Simulation summary

a-SiO2 with a surface OH coverage of 4.1 per nm², reaction [C2H3O2]* + HfCp2Cl2 → Cl* + [C2H3O2]Hf(C5H5)2Cl (HfCp2Cl2 = dichlorobis(cyclopentadienyl)hafnium) at a full inhibitor layer of acetic acid (bound by AcOH + OH* → C2H3O2* + H2O; 3.4 per nm²), less one molecule per cell,, in-plane cell area 1.45 nm², pressure of the gas 10 Pa / transition-state theory on r2SCAN+rVV10 (remark: not checked against measurements; one patch of a glass that a learned potential made; the slab has a lower form; with estimated vibrations) / log₁₀ of the net reaction rate per surface site (s⁻¹) at 150 °C, side reactions ignored: -20.0 / log₁₀ of the net reaction rate per surface site (s⁻¹) at 250 °C, side reactions ignored: -16.6 / log₁₀ of the net reaction rate per surface site (s⁻¹) at 350 °C, side reactions ignored: -14.3